Computed values

Task: estimate the PBE result for ordered LaBr2.5Cl0.5 in Pm (remark: doubtful: it includes the strain energy of another functional's geometry).
Answer: alloy formation enthalpy from the P63/m parent compounds LaCl3 and LaBr3 3.360 meV atom⁻¹